First-principles data

## TaMoIr2 (P4/mmm)
MACE-MPA-0 (machine-learned potential) results
single-crystal elastic constant C44: 136.8 GPa
Poisson's ratio (Hill): 0.307
vL (polycrystal): 5.251 km s⁻¹
polycrystalline shear wave velocity: 2.772 km s⁻¹
elastic Debye temperature θD: 370.1 K